Computed values

| Crystal | Symmetry | Case | Theory | Lowest ω_opt(Γ) (< 0 if imaginary) [cm^-1] |
|---|---|---|---|---|
| InGa2BP4 | Pm | in the unit cell of InGa2BAs4 | DFT-r2SCAN | 73.07 |
| CuIn3N2S2 | P-4m2 | - | DFT-PBEsol | 61.81 |